DFT results

Al5CoRh4 in P4/mmm
functional: PBEsol+DMFT
largest long-lived d-shell local moment in the paramagnetic state: 0.265 μ_B
largest instantaneous d-shell magnetic moment: 1.359 μ_B
quasiparticle mass enhancement 1/Z: 1.339

CuO3Y in R-3c, +1.6% biaxial strain in the (0001) plane, other dimensions held
functional: PBEsol+DMFT
largest long-lived d-shell local moment in the paramagnetic state: 0.132 μ_B
largest instantaneous d-shell magnetic moment: 0.945 μ_B
quasiparticle mass enhancement 1/Z: 1.347

Cd6MnNi in I4/mmm, at 12 GPa
functional: PBEsol+DMFT
largest long-lived d-shell local moment in the paramagnetic state: 2.889 μ_B
largest instantaneous d-shell magnetic moment: 3.117 μ_B

MoN2Ta3 in P-3m1, P-3m1 order with 12% unlike pairs
functional: PBEsol+DMFT
largest long-lived d-shell local moment in the paramagnetic state: 0.156 μ_B
largest instantaneous d-shell magnetic moment: 1.781 μ_B
quasiparticle mass enhancement 1/Z: 1.065

Co2Cu3NiSn2 in Pm, -1% uniaxial strain along [001]
functional: PBEsol+DMFT
largest long-lived d-shell local moment in the paramagnetic state: 0.596 μ_B
largest instantaneous d-shell magnetic moment: 1.486 μ_B
quasiparticle mass enhancement 1/Z: 1.726

Co4Sc2TiZr in P4/mmm
functional: PBEsol+DMFT
largest long-lived d-shell local moment in the paramagnetic state: 0.400 μ_B
largest instantaneous d-shell magnetic moment: 1.623 μ_B
quasiparticle mass enhancement 1/Z: 1.671

Co4NbPt in F-43m, -1.5% biaxial strain in the (001) plane
functional: PBEsol+DMFT
largest long-lived d-shell local moment in the paramagnetic state: 0.547 μ_B
largest instantaneous d-shell magnetic moment: 1.736 μ_B
quasiparticle mass enhancement 1/Z: 1.754

Fe5MnPt4 in P4/mmm
functional: PBEsol+DMFT
largest long-lived d-shell local moment in the paramagnetic state: 3.501 μ_B
largest instantaneous d-shell magnetic moment: 3.686 μ_B

nickel monosilicide in P21/c
functional: PBEsol+DMFT
largest long-lived d-shell local moment in the paramagnetic state: 0.038 μ_B
largest instantaneous d-shell magnetic moment: 0.975 μ_B
quasiparticle mass enhancement 1/Z: 1.132

Cr3Hf2N6Nb in P3m1
functional: PBEsol+DMFT
largest long-lived d-shell local moment in the paramagnetic state: 2.471 μ_B
largest instantaneous d-shell magnetic moment: 2.797 μ_B

C14H24N2NiO15P4 in C2/c, -2% biaxial strain in the (001) plane
functional: PBEsol+DMFT
largest long-lived d-shell local moment in the paramagnetic state: 1.843 μ_B
largest instantaneous d-shell magnetic moment: 1.888 μ_B

Hf2Co6B in Fm-3m, +1.5% biaxial strain in the (001) plane
functional: PBEsol+DMFT
largest long-lived d-shell local moment in the paramagnetic state: 0.268 μ_B
largest instantaneous d-shell magnetic moment: 1.426 μ_B
quasiparticle mass enhancement 1/Z: 1.557

Ni3Au4 in I4/mmm, +2.4% uniaxial strain along [100], other dimensions held
functional: PBEsol+DMFT
largest long-lived d-shell local moment in the paramagnetic state: 0.410 μ_B
largest instantaneous d-shell magnetic moment: 1.027 μ_B
quasiparticle mass enhancement 1/Z: 2.596

C2FeSc in P4/nmm
functional: PBEsol+DMFT
largest long-lived d-shell local moment in the paramagnetic state: 0.517 μ_B
largest instantaneous d-shell magnetic moment: 1.792 μ_B
quasiparticle mass enhancement 1/Z: 1.577

hcp Fe in P63/mmc, +2.4% shear strain between [11-20] and [1-100]
functional: PBEsol+DMFT
largest long-lived d-shell local moment in the paramagnetic state: 0.314 μ_B
largest instantaneous d-shell magnetic moment: 1.855 μ_B
quasiparticle mass enhancement 1/Z: 1.544

Ni5Pt3 in R-3m, at 2.5 GPa
functional: PBEsol+DMFT
largest long-lived d-shell local moment in the paramagnetic state: 0.460 μ_B
largest instantaneous d-shell magnetic moment: 1.060 μ_B
quasiparticle mass enhancement 1/Z: 2.301

Co2IrNi3Rh2 in Fmmm
functional: PBEsol+DMFT
largest long-lived d-shell local moment in the paramagnetic state: 0.937 μ_B
largest instantaneous d-shell magnetic moment: 1.672 μ_B
quasiparticle mass enhancement 1/Z: 1.997

Fe5B2Si in I4/mcm, at 6 GPa
functional: PBEsol+DMFT
largest long-lived d-shell local moment in the paramagnetic state: 0.827 μ_B
largest instantaneous d-shell magnetic moment: 1.889 μ_B
quasiparticle mass enhancement 1/Z: 2.111

Ta3FeCo7Sn in R3m, at 6 GPa
functional: PBEsol+DMFT
largest long-lived d-shell local moment in the paramagnetic state: 0.822 μ_B
largest instantaneous d-shell magnetic moment: 1.922 μ_B
quasiparticle mass enhancement 1/Z: 1.514

Br2I4NbRb2 in C2/m, +1% uniaxial strain along [100]
functional: PBEsol+DMFT
largest long-lived d-shell local moment in the paramagnetic state: 0.984 μ_B
largest instantaneous d-shell magnetic moment: 1.725 μ_B

yttrium ruthenate pyrochlore, -1.5% uniaxial strain along [001]
functional: PBEsol+DMFT
largest long-lived d-shell local moment in the paramagnetic state: 1.676 μ_B
largest instantaneous d-shell magnetic moment: 2.076 μ_B

LaO6RuSr2 in P-1
functional: PBEsol+DMFT
largest long-lived d-shell local moment in the paramagnetic state: 2.429 μ_B
largest instantaneous d-shell magnetic moment: 2.734 μ_B

Ni8PSb2 in C2/m, on the lattice of Ni8As2P
functional: PBEsol+DMFT
largest long-lived d-shell local moment in the paramagnetic state: 0.059 μ_B
largest instantaneous d-shell magnetic moment: 0.960 μ_B
quasiparticle mass enhancement 1/Z: 1.292

Cu2Fe3Ir3 in Cmmm
functional: PBEsol+DMFT
largest long-lived d-shell local moment in the paramagnetic state: 2.486 μ_B
largest instantaneous d-shell magnetic moment: 2.723 μ_B

Co7Cu5 in P3m1
functional: PBEsol+DMFT
largest long-lived d-shell local moment in the paramagnetic state: 0.925 μ_B
largest instantaneous d-shell magnetic moment: 1.622 μ_B
quasiparticle mass enhancement 1/Z: 2.341

WVS4 in Cmm2, on the lattice of WMoS4
functional: PBEsol+DMFT
largest long-lived d-shell local moment in the paramagnetic state: 0.296 μ_B
largest instantaneous d-shell magnetic moment: 1.799 μ_B
quasiparticle mass enhancement 1/Z: 1.220

W2MoVTe8 in P3m1, +0.75% biaxial strain in the (0001) plane
functional: PBEsol+DMFT
largest long-lived d-shell local moment in the paramagnetic state: 0.804 μ_B
largest instantaneous d-shell magnetic moment: 2.019 μ_B
quasiparticle mass enhancement 1/Z: 1.700

TaNi2B4 in Immm, at 1.5 GPa
functional: PBEsol+DMFT
largest long-lived d-shell local moment in the paramagnetic state: 0.065 μ_B
largest instantaneous d-shell magnetic moment: 1.057 μ_B
quasiparticle mass enhancement 1/Z: 1.177

F6NaRhSr in P312, +1.6% biaxial strain in the (0001) plane
functional: PBEsol+DMFT
largest long-lived d-shell local moment in the paramagnetic state: 0.034 μ_B
largest instantaneous d-shell magnetic moment: 0.779 μ_B

Co2Pt2NiAl5 in Amm2, +1.2% uniaxial strain along [010]
functional: PBEsol+DMFT
largest long-lived d-shell local moment in the paramagnetic state: 0.301 μ_B
largest instantaneous d-shell magnetic moment: 1.359 μ_B
quasiparticle mass enhancement 1/Z: 1.345

NbSSe2Te3Zr2 in Cm
functional: PBEsol+DMFT
largest long-lived d-shell local moment in the paramagnetic state: 0.271 μ_B
largest instantaneous d-shell magnetic moment: 1.730 μ_B
quasiparticle mass enhancement 1/Z: 1.113

AsCaHMn in P4/nmm
functional: PBEsol+DMFT
largest long-lived d-shell local moment in the paramagnetic state: 2.241 μ_B
largest instantaneous d-shell magnetic moment: 2.811 μ_B